DFT results

According to HSE06 hybrid DFT, a neutral Nb vacancy in Nb2CSb [R-3m] (28-atom cell) has a N(E) within ~0.4 eV of EF of 0.439 states/eV per atom.
According to mBEEF, MgLaSn [P6₃/mmc] has a N(E) within ~0.4 eV of EF of 0.530 states/eV per atom.
According to HSE06 hybrid DFT, TaZn2Al5 [C2/m] has a N(E) within ~0.4 eV of EF of 0.306 states/eV per atom.
According to r2SCAN+SOC, a tungsten atom occupying a tantalum lattice site (W(Ta)) (site 2 of 2) in ordered Ta₀.₂₅Nb₀.₇₅P [Cm] (1 in 4) has a N(E) within ~0.4 eV of EF of 0.257 states/eV per atom.
According to rMS-RPBEl, a scandium atom occupying a nickel lattice site (Sc(Ni)) in nickel disilicide (NiSi₂) [Fm-3m] (1 in 8) has a N(E) within ~0.4 eV of EF of 0.317 states/eV per atom.
At the GGA-PBEsol level, IrNi6Ag [Fmmm] shows a N(E) within ~0.4 eV of EF of 1.540 states/eV per atom, a spin polarization ratio near the Fermi energy of -37.59 % and a largest atomic spin magnetic moment of 0.587 μB.
At the GGA-PBEsol level, Ba₂Pt₃AgSn₄ [P-4m2] shows a N(E) within ~0.4 eV of EF of 0.487 states/eV per atom.
According to TM, silver(I) arsenate (Ag₃AsO₄) [P-43n] has a N(E) within ~0.4 eV of EF of 0.303 states/eV per atom.